Computed values

one H atom on free-standing monolayer h-BN with a Stone-Wales defect, the relaxed defect's two sides differ, and one is called the upper, at its deepest site by rev-vdW-DF2 on r2SCAN+rVV10 geometries (remark: bonds of the sheet break open; new bonds form within the sheet; the atom heals the defect) → net magnetic moment 1 Bohr magnetons
gallium arsenide GaAs, vacancy–tellurium complex (Va_As–Te_As), M_tot = 1 μ_B at q = +1, M_tot = 0 μ_B at q = 0 by DD-r2SCAN (remark: one charge is never the lowest (negative U)) → charge-state transition level (+1/0) referenced to the VBM 0.41 eV, charge-state transition level (+1/0) under the CBM 0.94 eV